First-principles data

Within DD-PBE0 on HSE06 geometries, the Mg_C–Be_C pair in diamond (C) (charge 0, spin 1, about C3v symmetry, nucleus: C with 4 C at 1.53 to 1.55 Å, 2.38 Å from the atom with the most spin, mean of 3 alike) is found to have an A_iso(¹³C) of 11.0 MHz, a ¹³C anisotropic hyperfine parameter b (A∥ = a + 2b) of 2.14 MHz and an atomic spin population (Voronoi partitioning) of 0.030 electrons.

Within DD-PBE0 on HSE06 geometries, Mo_Si in 3C-CSi [F-43m] (3C polytype, charge +1, spin 1/2, about D2d symmetry, nucleus: C with 3 Si at 1.89 to 1.91 Å and 1 Mo at 1.98 Å, 1.98 Å from the atom with the most spin, mean of 4 alike) is found to have an A_iso(¹³C) of -13.5 MHz, a ¹³C anisotropic hyperfine parameter b (A∥ = a + 2b) of 1.82 MHz and an atomic spin population (Voronoi partitioning) of 0.017 electrons.